Formula  Case  Theory  Remark  Reaction energy of the ligand's uptake [eV]
amorphous form of HfOF$_2$  reaction Hf(HCOO)2* + F* + HCOOH(g) → Hf(HCOO)3* + HF(g) at a top Hf atom (originally bonded to 6 F), 1.39 nm^2 surface supercell  RPBE//r2SCAN+rVV10  not checked against measurements; a state may be metastable; one site of one small amorphous model  0.49
HfF$_4$($\bar{1}$11)  reaction Hf* + F* + Ga(NMe2)3(g) → Hf(NMe2)* + GaF(NMe2)2(g) at a top Hf atom (originally bonded to 6 F), 1.78 nm^2 surface supercell  RPBE//r2SCAN+rVV10  not checked against measurements  0.29
fluorinated ($\bar{1}$11) facet of m-ZrO$_2$ carrying 18.0 F per square nanometre  reaction ZrBr* + F* + HBr(g) → ZrBr2* + HF(g) at a top Zr atom (originally bonded to 6 F; already out on the surface, 6.4 Å from its lattice site), restructured surface, 1.33 nm² supercell  ωB97M-V//r2SCAN+rVV10  not checked against measurements; the surface has many rebuilt forms, and lower ones may exist; the surface is metastable, as it has a lower form  0.26
α-PdCl$_2$(110) surface  reaction Pd(CF3COO)* + Cl* + CF3COOH(g) → Pd(CF3COO)2* + HCl(g) at a top Pd atom (originally bonded to 4 Cl), 1.55 nm^2 surface supercell  rev-vdW-DF2//r2SCAN+rVV10  not checked against measurements  0.58
YF$_3$(010) with an extra YF$_3$ formula unit  reaction Y(hfac)* + F* + Hhfac(g) → Y(hfac)2* + HF(g) at the added Y atom (originally bonded to 6 F), 1.66 nm^2 surface supercell  RPBE//r2SCAN+rVV10  not checked against measurements  1.30
GaN(0001), with three F for every four top Ga atoms  reaction Ga* + F* + HCOOH(g) → Ga(HCOO)* + HF(g) at a top Ga atom (originally bonded to 3 N and 3 F), 1.40 nm² cell  HSE06-D3(BJ)//r2SCAN+rVV10  not checked against measurements; the polar slab has an unscreened field  -1.54
SnF$_4$(001)  reaction Sn* + DME(g) → Sn(DME)* (DME = 1,2-dimethoxyethane) at a top Sn atom (originally bonded to 6 F), 1.65 nm^2 surface supercell  rev-vdW-DF2//r2SCAN+rVV10  not checked against measurements  -1.31
HfF$_4$($\bar{1}$11)  reaction Hf(OCH3)3* + F* + CH3OH(g) → Hf(OCH3)4* + HF(g) at a top Hf atom (originally bonded to 6 F), 1.78 nm^2 surface supercell  r2SCAN+rVV10  not checked against measurements; a state may be metastable  0.45
rutile SnO$_2$(110) fluorinated to a coverage of 9.3 F atoms/nm²  reaction Sn* + THF(g) → Sn(THF)* at a top Sn atom (originally bonded to 5 O and 1 F), 1.29 nm^2 surface supercell  rev-vdW-DF2//r2SCAN+rVV10  not checked against measurements; a state may be metastable; sensitive to the slab's thickness  0.62
SrF$_2$(111)  reaction Sr* + F* + Hdmae(g) → Sr(dmae)* + HF(g) (dmae = 2-dimethylaminoethoxide) at a top Sr atom (originally bonded to 7 F), 1.29 nm^2 surface supercell  r2SCAN+rVV10  not checked against measurements  0.37
β-ZrF$_4$(100) slab with one ZrF$_4$ unit added  reaction Zr(PEt3)* + PEt3(g) → Zr(PEt3)2* at the added Zr atom (originally bonded to 6 F), 1.54 nm^2 surface supercell  rev-vdW-DF2//r2SCAN+rVV10  not checked against measurements; a state may be metastable; crowded by its periodic images  -1.25
LaF$_3$(0001)  reaction La(tfac)* + F* + Htfac(g) → La(tfac)2* + HF(g) (tfac = trifluoroacetylacetonate) at a top La atom (originally bonded to 9 F), 1.33 nm^2 surface supercell  HSE06-D3(BJ)//r2SCAN+rVV10  not checked against measurements; a state may be metastable  -0.09
α-Al$_2$O$_3$ (0001), clean surface  reaction AlCl3* + CH3CN(g) → AlCl3(CH3CN)* at a top Al atom (originally bonded to 3 O), 1.37 nm^2 surface supercell  rev-vdW-DF2//r2SCAN+rVV10  not checked against measurements; a state may be metastable  1.42
CoF$_2$(110)  reaction Co(CH3)* + F* + CH4(g) → Co(CH3)2* + HF(g) at a top Co atom (originally bonded to 5 F), 1.25 nm^2 surface supercell  HSE06-D3(BJ)//r2SCAN+rVV10  not checked against measurements  2.64
MnCl$_2$(10$\bar{1}$4)  reaction Mn* + Cl* + CH3SH(g) → Mn(SCH3)* + HCl(g) at a top Mn atom (originally bonded to 5 Cl), 1.58 nm^2 surface supercell  ωB97M-V//r2SCAN+rVV10  not checked against measurements  0.42
α-AlF$_3$(01$\bar{1}$2) at its sixfold-coordinated site  reaction AlBr2* + F* + SiBr4(g) → AlBr3* + SiFBr3(g) at a top Al atom (originally bonded to 6 F), 1.92 nm^2 surface supercell  r2SCAN+rVV10  not checked against measurements; a state may be metastable  1.35